According to r²SCAN, an O atom (bonded to 2 In and 1 Ga; 3.58 Å from the defect) at an O vacancy (charge +2; the missing O was bonded to 2 In and 1 Zn; nearest metals In at 1.9 Å, In at 2.3 Å, Zn at 2.4 Å, Ga at 3.4 Å and Ga at 3.5 Å) in amorphous InGaZnO4 (a-InGaZnO4) (remark: such values missed their lab check; a learned potential made the glass; includes a lasting rearrangement of the glass) has a ¹⁷O quadrupolar coupling constant C_Q of 5.15 MHz and a quadrupole asymmetry parameter η of 0.41.